First-principles data

1. single palladium adatom at the B-type step edge, with its triangular microfacet, on aluminum (111): RPBE (remark: the same calculation in r2SCAN+rVV10 missed its lab check on metal adatoms; the adatom is metastable, as it's lower once it enters or rearranges the surface) adatom binding energy at the foot of the step, relative to the free atom (negative if bound) -4.435 eV
2. single Mg adatom at a densely packed step edge of Ir(100): GGA-PBEsol (remark: the same calculation in r2SCAN+rVV10 missed its lab check on metal adatoms) adatom binding energy at the foot of the step, relative to the free atom (negative if bound) -3.975 eV
3. single tin adatom at the B-type step edge, with its triangular microfacet, on palladium (111): RPBE (remark: the same calculation in r2SCAN+rVV10 missed its lab check on metal adatoms; the slab's magnetism may be an artefact) adatom binding energy at the foot of the step, relative to the free atom (negative if bound) -4.844 eV
4. Ti monomer at an A step (square microfacet) on Cu(111): RPBE (remark: the same calculation in r2SCAN+rVV10 missed its lab check on metal adatoms; the adatom is metastable, as it's lower once it enters or rearranges the surface) adatom binding energy at the foot of the step, relative to the free atom (negative if bound) -3.718 eV
5. single hafnium adatom at the B-type step edge, with its triangular microfacet, on platinum (111): GGA-PBEsol (remark: the same calculation in r2SCAN+rVV10 missed its lab check on metal adatoms; the adatom is metastable, as it's lower once it enters or rearranges the surface) adatom binding energy at the foot of the step, relative to the free atom (negative if bound) -9.815 eV
6. single zinc adatom at the B-type step edge, with its triangular microfacet, on hafnium (0001): RPBE (remark: the same calculation in r2SCAN+rVV10 missed its lab check on metal adatoms; the program warned about an electronic state) adatom binding energy at the foot of the step, relative to the free atom (negative if bound) -1.548 eV
7. a single Bi adatom at an A step (with a square microfacet) of Zn(0001): RPBE (remark: the same calculation in r2SCAN+rVV10 missed its lab check on metal adatoms) adatom binding energy at the foot of the step, relative to the free atom (negative if bound) -2.459 eV
8. single aluminum adatom at the B-type step edge, with its triangular microfacet, on magnesium (0001): GGA-PBEsol (remark: the same calculation in r2SCAN+rVV10 missed its lab check on metal adatoms; the adatom is metastable, as it's lower once it enters or rearranges the surface) adatom binding energy at the foot of the step, relative to the free atom (negative if bound) -3.253 eV
9. single Zn adatom at a close-packed step of fcc Co(100): r²SCAN+rVV10 (remark: this method missed its lab check on metal adatoms) adatom binding energy at the foot of the step, relative to the free atom (negative if bound) -2.308 eV
10. single Co adatom at a densely packed step edge of Mo(110): RPBE (remark: the same calculation in r2SCAN+rVV10 missed its lab check on metal adatoms; functionals disagree on its spin) adatom binding energy at the foot of the step, relative to the free atom (negative if bound) -4.276 eV
11. single Ag adatom at a densely packed step edge of Ta(110): GGA-PBEsol (remark: the same calculation in r2SCAN+rVV10 missed its lab check on metal adatoms) adatom binding energy at the foot of the step, relative to the free atom (negative if bound) -3.629 eV
12. Pt monomer at an A step (square microfacet) on Zr(0001): GGA-PBEsol (remark: the same calculation in r2SCAN+rVV10 missed its lab check on metal adatoms) adatom binding energy at the foot of the step, relative to the free atom (negative if bound) -8.436 eV
13. Sn monomer at an A step (square microfacet) on Rh(111): GGA-PBEsol (remark: the same calculation in r2SCAN+rVV10 missed its lab check on metal adatoms) adatom binding energy at the foot of the step, relative to the free atom (negative if bound) -6.101 eV
14. single Fe adatom at a densely packed step edge of V(110): GGA-PBEsol (remark: the same calculation in r2SCAN+rVV10 missed its lab check on metal adatoms; the adatom is metastable, as it's lower once it enters or rearranges the surface; functionals disagree on its spin) adatom binding energy at the foot of the step, relative to the free atom (negative if bound) -5.705 eV
15. Nb monomer at an A step (square microfacet) on Os(0001): r²SCAN+rVV10 (remark: this method missed its lab check on metal adatoms) adatom binding energy at the foot of the step, relative to the free atom (negative if bound) -8.274 eV